Calculated properties

According to HSE06, the Ti(Hf)–V(O) center in polar orthorhombic HfO2 [Pca2_1] (global-minimum configuration found for each charge state) (remark: the supercell may bias an open shell's anisotropy; not checked against measurements) has a change in formation energy at a hydrostatic volume change of -1.5% (charge +1, Fermi level at the valence band top) of -64 meV, a change in formation energy at a hydrostatic volume change of +1.5% (charge +1, Fermi level at the valence band top) of 42 meV, a change in formation energy at -2% biaxial strain in the (001) plane (charge +1, Fermi level at the valence band top) of -40 meV, a change in formation energy at +2% biaxial strain in the (001) plane (charge +1, Fermi level at the valence band top) of -83 meV, a change in formation energy at -1% strain under uniaxial stress along [100] (charge +1, Fermi level at the valence band top) of 1 meV and a change in formation energy at +1% strain under uniaxial stress along [100] (charge +1, Fermi level at the valence band top) of -15 meV.
According to HSE06, N on O's site in Si2N2O [Cmc21] (in its lowest form at each charge) (remark: the supercell may bias an open shell's anisotropy; not checked against measurements) has a change in formation energy at a hydrostatic volume change of -1.5% (charge 0) of 39 meV, a change in formation energy at a hydrostatic volume change of +1.5% (charge 0) of -39 meV, a change in formation energy at -2% biaxial strain in the (001) plane (charge 0) of 127 meV, a change in formation energy at +2% biaxial strain in the (001) plane (charge 0) of -130 meV, a change in formation energy at -1% strain under uniaxial stress along [100] (charge 0) of 29 meV and a change in formation energy at +1% strain under uniaxial stress along [100] (charge 0) of -31 meV.
According to HSE06, the point defect Mg(Si) in beta-SiC (global-minimum configuration found for each charge state) (remark: not checked against measurements) has a change in formation energy at a hydrostatic volume change of -1.5% (charge -1, Fermi level at the valence band top) of 170 meV, a change in formation energy at a hydrostatic volume change of +1.5% (charge -1, Fermi level at the valence band top) of -169 meV, a change in formation energy at -2% biaxial strain in the (001) plane in the most favourable orientation (charge -1, Fermi level at the valence band top) of 170 meV, a change in formation energy at +2% biaxial strain in the (001) plane in the most favourable orientation (charge -1, Fermi level at the valence band top) of -487 meV, a change in formation energy at -1% strain under uniaxial stress along [110] in the most favourable orientation (charge -1, Fermi level at the valence band top) of -18 meV and a change in formation energy at +1% strain under uniaxial stress along [110] in the most favourable orientation (charge -1, Fermi level at the valence band top) of -142 meV.
At the HSE06 level, the point defect Os(C) in cubic diamond (C) (global-minimum configuration found for each charge state) shows a change in formation energy at a hydrostatic volume change of -1.5% (charge +1, Fermi level at the valence band top) of 611 meV, a change in formation energy at a hydrostatic volume change of +1.5% (charge +1, Fermi level at the valence band top) of -594 meV, a change in formation energy at -2% biaxial strain in the (001) plane in the most favourable orientation (charge +1, Fermi level at the valence band top) of 1448 meV, a change in formation energy at +2% biaxial strain in the (001) plane in the most favourable orientation (charge +1, Fermi level at the valence band top) of -1199 meV, a change in formation energy at -1% strain under uniaxial stress along [110] in the most favourable orientation (charge +1, Fermi level at the valence band top) of 367 meV and a change in formation energy at +1% strain under uniaxial stress along [110] in the most favourable orientation (charge +1, Fermi level at the valence band top) of -300 meV.
At the HSE06 level, the point defect N(O) in C-type Sc2O3 (global-minimum configuration found for each charge state) (remark: not checked against measurements) shows a change in formation energy at a hydrostatic volume change of -1.5% (charge -1, Fermi level at the valence band top) of 56 meV, a change in formation energy at a hydrostatic volume change of +1.5% (charge -1, Fermi level at the valence band top) of -55 meV, a change in formation energy at -2% biaxial strain in the (001) plane in the most favourable orientation (charge -1, Fermi level at the valence band top) of 5 meV, a change in formation energy at +2% biaxial strain in the (001) plane in the most favourable orientation (charge -1, Fermi level at the valence band top) of -188 meV, a change in formation energy at -1% strain under uniaxial stress along [110] in the most favourable orientation (charge -1, Fermi level at the valence band top) of -6 meV and a change in formation energy at +1% strain under uniaxial stress along [110] in the most favourable orientation (charge -1, Fermi level at the valence band top) of -42 meV.
At the PBEsol level, the point defect Cl(N) in theta-TaN (remark: not checked against measurements) shows a change in formation energy at a hydrostatic volume change of -1.5% of 279 meV, a change in formation energy at a hydrostatic volume change of +1.5% of -273 meV, a change in formation energy at -2% biaxial strain in the (001) plane of 570 meV, a change in formation energy at +2% biaxial strain in the (001) plane of -574 meV, a change in formation energy at -1% strain under uniaxial stress along [100] of 109 meV and a change in formation energy at +1% strain under uniaxial stress along [100] of -92 meV.
According to HSE06, the point defect Cr(Ga) in GaN (gallium nitride) (global-minimum configuration found for each charge state) (remark: not checked against measurements) has a change in formation energy at a hydrostatic volume change of -1.5% (charge +1, Fermi level at the valence band top) of -15 meV, a change in formation energy at a hydrostatic volume change of +1.5% (charge +1, Fermi level at the valence band top) of 14 meV, a change in formation energy at -2% biaxial strain in the (001) plane (charge +1, Fermi level at the valence band top) of 42 meV, a change in formation energy at +2% biaxial strain in the (001) plane (charge +1, Fermi level at the valence band top) of 84 meV, a change in formation energy at -1% strain under uniaxial stress along [100] in the most favourable orientation (charge +1, Fermi level at the valence band top) of 44 meV and a change in formation energy at +1% strain under uniaxial stress along [100] in the most favourable orientation (charge +1, Fermi level at the valence band top) of 28 meV.
At the PBEsol level, the point defect Zr(Ni) in B2 AlNi [Pm-3m] (remark: not checked against measurements) shows a change in formation energy at a hydrostatic volume change of -1.5% of 268 meV, a change in formation energy at a hydrostatic volume change of +1.5% of -260 meV, a change in formation energy at -2% biaxial strain in the (001) plane of 113 meV, a change in formation energy at +2% biaxial strain in the (001) plane of -377 meV, a change in formation energy at -1% strain under uniaxial stress along [100] of 22 meV and a change in formation energy at +1% strain under uniaxial stress along [100] of -52 meV.
According to HSE06, the Sn(Ga)–Zn(Ga) center in InGaZnO4 (indium gallium zinc oxide) [P2/m] (cation-ordered supercell, global-minimum configuration found per charge state) (remark: the supercell may bias an open shell's anisotropy; not checked against measurements) has a change in formation energy at a hydrostatic volume change of -1.5% (charge +1, Fermi level at the valence band top) of 219 meV, a change in formation energy at a hydrostatic volume change of +1.5% (charge +1, Fermi level at the valence band top) of -215 meV, a change in formation energy at -2% biaxial strain in the (001) plane (charge +1, Fermi level at the valence band top) of 102 meV, a change in formation energy at +2% biaxial strain in the (001) plane (charge +1, Fermi level at the valence band top) of -51 meV, a change in formation energy at -1% strain under uniaxial stress along [100] (charge +1, Fermi level at the valence band top) of 5 meV and a change in formation energy at +1% strain under uniaxial stress along [100] (charge +1, Fermi level at the valence band top) of -5 meV.
At the HSE06 level, the V(In)–V(P) center in InP (indium phosphide) (global-minimum configuration found for each charge state) shows a change in formation energy at a hydrostatic volume change of -1.5% (charge 0) of -22 meV, a change in formation energy at a hydrostatic volume change of +1.5% (charge 0) of -4 meV, a change in formation energy at -2% biaxial strain in the (001) plane in the most favourable orientation (charge 0) of -80 meV, a change in formation energy at +2% biaxial strain in the (001) plane in the most favourable orientation (charge 0) of -52 meV, a change in formation energy at -1% strain under uniaxial stress along [110] in the most favourable orientation (charge 0) of -20 meV and a change in formation energy at +1% strain under uniaxial stress along [110] in the most favourable orientation (charge 0) of -16 meV.
At the HSE06 level, the point defect K(Al) in AlN (aluminum nitride) (global-minimum configuration found for each charge state) (remark: not checked against measurements) shows a change in formation energy at a hydrostatic volume change of -1.5% (charge -1, Fermi level at the valence band top) of 318 meV, a change in formation energy at a hydrostatic volume change of +1.5% (charge -1, Fermi level at the valence band top) of -317 meV, a change in formation energy at -2% biaxial strain in the (001) plane (charge -1, Fermi level at the valence band top) of 828 meV, a change in formation energy at +2% biaxial strain in the (001) plane (charge -1, Fermi level at the valence band top) of -904 meV, a change in formation energy at -1% strain under uniaxial stress along [100] in the most favourable orientation (charge -1, Fermi level at the valence band top) of 142 meV and a change in formation energy at +1% strain under uniaxial stress along [100] in the most favourable orientation (charge -1, Fermi level at the valence band top) of -169 meV.
According to HSE06, the V(Be)–H(i) center in wurtzite BeO [P6_3mc] (global-minimum configuration found for each charge state) (remark: not checked against measurements) has a change in formation energy at a hydrostatic volume change of -1.5% (charge +1, Fermi level at the valence band top) of 72 meV, a change in formation energy at a hydrostatic volume change of +1.5% (charge +1, Fermi level at the valence band top) of -79 meV, a change in formation energy at -2% biaxial strain in the (001) plane (charge +1, Fermi level at the valence band top) of 122 meV, a change in formation energy at +2% biaxial strain in the (001) plane (charge +1, Fermi level at the valence band top) of -87 meV, a change in formation energy at -1% strain under uniaxial stress along [100] in the most favourable orientation (charge +1, Fermi level at the valence band top) of 7 meV and a change in formation energy at +1% strain under uniaxial stress along [100] in the most favourable orientation (charge +1, Fermi level at the valence band top) of -23 meV.
At the PBEsol level, the point defect Pt(Ru) in Ru (remark: this method missed its lab check) shows a change in formation energy at a hydrostatic volume change of -1.5% of 50 meV, a change in formation energy at a hydrostatic volume change of +1.5% of -48 meV, a change in formation energy at -2% biaxial strain in the (001) plane of 83 meV, a change in formation energy at +2% biaxial strain in the (001) plane of -72 meV, a change in formation energy at -1% strain under uniaxial stress along [100] of 14 meV and a change in formation energy at +1% strain under uniaxial stress along [100] of -14 meV.
According to RPBE, Ta on Co's site in hcp Co [P63/mmc] (remark: this method missed its lab check) has a change in formation energy at a hydrostatic volume change of -1.5% of 112 meV, a change in formation energy at a hydrostatic volume change of +1.5% of -107 meV, a change in formation energy at -2% biaxial strain in the (001) plane of 225 meV, a change in formation energy at +2% biaxial strain in the (001) plane of -204 meV, a change in formation energy at -1% strain under uniaxial stress along [100] of 31 meV and a change in formation energy at +1% strain under uniaxial stress along [100] of -29 meV.
At the PBEsol level, Li on Ti's site in rock-salt TiN [Fm-3m] (remark: not checked against measurements) shows a change in formation energy at a hydrostatic volume change of -1.5% of -60 meV, a change in formation energy at a hydrostatic volume change of +1.5% of 52 meV, a change in formation energy at -2% biaxial strain in the (001) plane of -161 meV, a change in formation energy at +2% biaxial strain in the (001) plane of 86 meV, a change in formation energy at -1% strain under uniaxial stress along [100] of -28 meV and a change in formation energy at +1% strain under uniaxial stress along [100] of 21 meV.
According to HSE06, the point defect Cl(i) in Si (global-minimum configuration found for each charge state) has a change in formation energy at a hydrostatic volume change of -1.5% (charge 0) of 168 meV, a change in formation energy at a hydrostatic volume change of +1.5% (charge 0) of -166 meV, a change in formation energy at -2% biaxial strain in the (001) plane in the most favourable orientation (charge 0) of 242 meV, a change in formation energy at -1% strain under uniaxial stress along [110] in the most favourable orientation (charge 0) of -4 meV and a change in formation energy at +1% strain under uniaxial stress along [110] in the most favourable orientation (charge 0) of -131 meV.
According to HSE06, the point defect As(Ga) in monoclinic Ga2O3 (global-minimum configuration found for each charge state) (remark: not checked against measurements) has a change in formation energy at a hydrostatic volume change of -1.5% (charge 0) of 154 meV, a change in formation energy at a hydrostatic volume change of +1.5% (charge 0) of -154 meV, a change in formation energy at -2% biaxial strain in the (001) plane (charge 0) of 289 meV, a change in formation energy at +2% biaxial strain in the (001) plane (charge 0) of -305 meV, a change in formation energy at -1% strain under uniaxial stress along [100] (charge 0) of 46 meV and a change in formation energy at +1% strain under uniaxial stress along [100] (charge 0) of -45 meV.
According to HSE06, the point defect Si(i) in zinc-blende SiGe [F-43m] (ordered phase of the alloy, minimum-energy defect configuration at each q) (remark: not checked against measurements) has a change in formation energy at a hydrostatic volume change of -1.5% (charge 0) of 120 meV, a change in formation energy at a hydrostatic volume change of +1.5% (charge 0) of -118 meV, a change in formation energy at -2% biaxial strain in the (001) plane in the most favourable orientation (charge 0) of 166 meV, a change in formation energy at +2% biaxial strain in the (001) plane in the most favourable orientation (charge 0) of -267 meV, a change in formation energy at -1% strain under uniaxial stress along [110] in the most favourable orientation (charge 0) of 8 meV and a change in formation energy at +1% strain under uniaxial stress along [110] in the most favourable orientation (charge 0) of -114 meV.
According to PBEsol, the point defect Ta(Al) in B2 AlRu (remark: not checked against measurements) has a change in formation energy at a hydrostatic volume change of -1.5% of 104 meV, a change in formation energy at a hydrostatic volume change of +1.5% of -96 meV, a change in formation energy at -2% biaxial strain in the (001) plane of 170 meV, a change in formation energy at +2% biaxial strain in the (001) plane of -108 meV, a change in formation energy at -1% strain under uniaxial stress along [100] of 27 meV and a change in formation energy at +1% strain under uniaxial stress along [100] of -21 meV.
At the HSE06 level, B on Si's site in α-quartz SiO2 [P3221] (in its lowest form at each charge) (remark: the supercell may bias an open shell's anisotropy; not checked against measurements) shows a change in formation energy at a hydrostatic volume change of -1.5% (charge 0) of -18 meV, a change in formation energy at a hydrostatic volume change of +1.5% (charge 0) of 18 meV, a change in formation energy at -2% biaxial strain in the (001) plane (charge 0) of -50 meV, a change in formation energy at +2% biaxial strain in the (001) plane (charge 0) of 44 meV, a change in formation energy at -1% strain under uniaxial stress along [100] in the most favourable orientation (charge 0) of -40 meV and a change in formation energy at +1% strain under uniaxial stress along [100] in the most favourable orientation (charge 0) of -11 meV.
At the HSE06 level, the C(B)–V(B) center in c-BN (global-minimum configuration found for each charge state) (remark: not checked against measurements) shows a change in formation energy at a hydrostatic volume change of -1.5% (charge -2, Fermi level at the valence band top) of 44 meV, a change in formation energy at a hydrostatic volume change of +1.5% (charge -2, Fermi level at the valence band top) of -56 meV, a change in formation energy at -2% biaxial strain in the (001) plane in the most favourable orientation (charge -2, Fermi level at the valence band top) of -189 meV, a change in formation energy at +2% biaxial strain in the (001) plane in the most favourable orientation (charge -2, Fermi level at the valence band top) of -574 meV, a change in formation energy at -1% strain under uniaxial stress along [110] in the most favourable orientation (charge -2, Fermi level at the valence band top) of -94 meV and a change in formation energy at +1% strain under uniaxial stress along [110] in the most favourable orientation (charge -2, Fermi level at the valence band top) of -152 meV.
At the HSE06 level, the point defect Ge(Mg) in MgO (magnesium oxide) (global-minimum configuration found for each charge state) (remark: not checked against measurements) shows a change in formation energy at a hydrostatic volume change of -1.5% (charge 0) of 152 meV, a change in formation energy at a hydrostatic volume change of +1.5% (charge 0) of -146 meV, a change in formation energy at -2% biaxial strain in the (001) plane (charge 0) of 292 meV, a change in formation energy at +2% biaxial strain in the (001) plane (charge 0) of -249 meV, a change in formation energy at -1% strain under uniaxial stress along [110] (charge 0) of 64 meV and a change in formation energy at +1% strain under uniaxial stress along [110] (charge 0) of -64 meV.
According to HSE06, a vacancy of Zn in zinc-blende ZnS [F-43m] (in its lowest form at each charge) (remark: not checked against measurements) has a change in formation energy at a hydrostatic volume change of -1.5% (charge -2, Fermi level at the valence band top) of -62 meV, a change in formation energy at a hydrostatic volume change of +1.5% (charge -2, Fermi level at the valence band top) of 44 meV, a change in formation energy at -2% biaxial strain in the (001) plane in the most favourable orientation (charge -2, Fermi level at the valence band top) of -197 meV, a change in formation energy at +2% biaxial strain in the (001) plane in the most favourable orientation (charge -2, Fermi level at the valence band top) of -155 meV, a change in formation energy at -1% strain under uniaxial stress along [110] in the most favourable orientation (charge -2, Fermi level at the valence band top) of -102 meV and a change in formation energy at +1% strain under uniaxial stress along [110] in the most favourable orientation (charge -2, Fermi level at the valence band top) of -38 meV.
At the HSE06 level, the H(i)–H(i) center in hafnon (HfSiO4) (global-minimum configuration found for each charge state) (remark: the pair may not be bound; not checked against measurements) shows a change in formation energy at a hydrostatic volume change of -1.5% (charge +2, Fermi level at the valence band top) of 94 meV, a change in formation energy at a hydrostatic volume change of +1.5% (charge +2, Fermi level at the valence band top) of -94 meV, a change in formation energy at -2% biaxial strain in the (001) plane (charge +2, Fermi level at the valence band top) of 154 meV, a change in formation energy at +2% biaxial strain in the (001) plane (charge +2, Fermi level at the valence band top) of -137 meV, a change in formation energy at -1% strain under uniaxial stress along [100] in the most favourable orientation (charge +2, Fermi level at the valence band top) of -30 meV and a change in formation energy at +1% strain under uniaxial stress along [100] in the most favourable orientation (charge +2, Fermi level at the valence band top) of -107 meV.
At the HSE06 level, the point defect Tc(Si) in β-Si3N4 (global-minimum configuration found for each charge state) (remark: the supercell may bias an open shell's anisotropy; not checked against measurements) shows a change in formation energy at a hydrostatic volume change of -1.5% (charge +1, Fermi level at the valence band top) of 158 meV, a change in formation energy at a hydrostatic volume change of +1.5% (charge +1, Fermi level at the valence band top) of -158 meV, a change in formation energy at -2% biaxial strain in the (001) plane (charge +1, Fermi level at the valence band top) of 217 meV, a change in formation energy at +2% biaxial strain in the (001) plane (charge +1, Fermi level at the valence band top) of -293 meV, a change in formation energy at -1% strain under uniaxial stress along [100] in the most favourable orientation (charge +1, Fermi level at the valence band top) of -12 meV and a change in formation energy at +1% strain under uniaxial stress along [100] in the most favourable orientation (charge +1, Fermi level at the valence band top) of -89 meV.
According to PBEsol, the point defect Fe(Mo) in α-MoSi2 (remark: not checked against measurements) has a change in formation energy at a hydrostatic volume change of -1.5% of -87 meV, a change in formation energy at a hydrostatic volume change of +1.5% of 79 meV, a change in formation energy at -2% biaxial strain in the (001) plane of -180 meV, a change in formation energy at +2% biaxial strain in the (001) plane of 92 meV, a change in formation energy at -1% strain under uniaxial stress along [100] of -32 meV and a change in formation energy at +1% strain under uniaxial stress along [100] of 18 meV.
According to PBEsol, the point defect Pt(Cu) in Cu (remark: this method missed its lab check) has a change in formation energy at a hydrostatic volume change of -1.5% of 76 meV, a change in formation energy at a hydrostatic volume change of +1.5% of -70 meV, a change in formation energy at -2% biaxial strain in the (111) plane of 149 meV, a change in formation energy at +2% biaxial strain in the (111) plane of -100 meV, a change in formation energy at -1% strain under uniaxial stress along [100] of 10 meV and a change in formation energy at +1% strain under uniaxial stress along [100] of -7 meV.
At the HSE06 level, the N(O)–N(O) center in bixbyite In2O3 (global-minimum configuration found for each charge state) (remark: the supercell may bias an open shell's anisotropy; not checked against measurements) shows a change in formation energy at a hydrostatic volume change of -1.5% (charge +2, Fermi level at the valence band top) of 120 meV, a change in formation energy at a hydrostatic volume change of +1.5% (charge +2, Fermi level at the valence band top) of -120 meV, a change in formation energy at -2% biaxial strain in the (001) plane in the most favourable orientation (charge +2, Fermi level at the valence band top) of 16 meV, a change in formation energy at +2% biaxial strain in the (001) plane in the most favourable orientation (charge +2, Fermi level at the valence band top) of -233 meV, a change in formation energy at -1% strain under uniaxial stress along [110] in the most favourable orientation (charge +2, Fermi level at the valence band top) of -28 meV and a change in formation energy at +1% strain under uniaxial stress along [110] in the most favourable orientation (charge +2, Fermi level at the valence band top) of -47 meV.
At the HSE06 level, the point defect Ru(Ge) in tetragonal GeO2 (global-minimum configuration found for each charge state) (remark: the supercell may bias an open shell's anisotropy; not checked against measurements) shows a change in formation energy at a hydrostatic volume change of -1.5% (charge -1, Fermi level at the valence band top) of 139 meV, a change in formation energy at a hydrostatic volume change of +1.5% (charge -1, Fermi level at the valence band top) of -130 meV, a change in formation energy at -2% biaxial strain in the (001) plane (charge -1, Fermi level at the valence band top) of 181 meV, a change in formation energy at +2% biaxial strain in the (001) plane (charge -1, Fermi level at the valence band top) of -88 meV, a change in formation energy at -1% strain under uniaxial stress along [100] (charge -1, Fermi level at the valence band top) of 24 meV and a change in formation energy at +1% strain under uniaxial stress along [100] (charge -1, Fermi level at the valence band top) of -13 meV.
According to HSE06, F on O's site next to interstitial F in monoclinic ZrO2 [P21/c] (in its lowest form at each charge) (remark: the supercell may bias an open shell's anisotropy; not checked against measurements) has a change in formation energy at a hydrostatic volume change of -1.5% (charge -1, Fermi level at the valence band top) of 49 meV, a change in formation energy at a hydrostatic volume change of +1.5% (charge -1, Fermi level at the valence band top) of -29 meV, a change in formation energy at -2% biaxial strain in the (001) plane (charge -1, Fermi level at the valence band top) of 148 meV, a change in formation energy at +2% biaxial strain in the (001) plane (charge -1, Fermi level at the valence band top) of -74 meV, a change in formation energy at -1% strain under uniaxial stress along [100] (charge -1, Fermi level at the valence band top) of -6 meV and a change in formation energy at +1% strain under uniaxial stress along [100] (charge -1, Fermi level at the valence band top) of 0 meV.
At the PBEsol level, the point defect Fe(Al) in theta-Al2Cu [I4/mcm] (remark: not checked against measurements) shows a change in formation energy at a hydrostatic volume change of -1.5% of -67 meV, a change in formation energy at a hydrostatic volume change of +1.5% of 64 meV, a change in formation energy at -2% biaxial strain in the (001) plane of -56 meV, a change in formation energy at +2% biaxial strain in the (001) plane of -6 meV, a change in formation energy at -1% strain under uniaxial stress along [100] of -8 meV and a change in formation energy at +1% strain under uniaxial stress along [100] of 1 meV.
According to HSE06, O on F's site in CaF2 [Fm-3m] (in its lowest form at each charge) (remark: not checked against measurements) has a change in formation energy at a hydrostatic volume change of -1.5% (charge -1, Fermi level at the valence band top) of 46 meV, a change in formation energy at a hydrostatic volume change of +1.5% (charge -1, Fermi level at the valence band top) of -48 meV, a change in formation energy at -2% biaxial strain in the (001) plane in the most favourable orientation (charge -1, Fermi level at the valence band top) of 29 meV, a change in formation energy at +2% biaxial strain in the (001) plane in the most favourable orientation (charge -1, Fermi level at the valence band top) of -207 meV, a change in formation energy at -1% strain under uniaxial stress along [110] in the most favourable orientation (charge -1, Fermi level at the valence band top) of 4 meV and a change in formation energy at +1% strain under uniaxial stress along [110] in the most favourable orientation (charge -1, Fermi level at the valence band top) of -27 meV.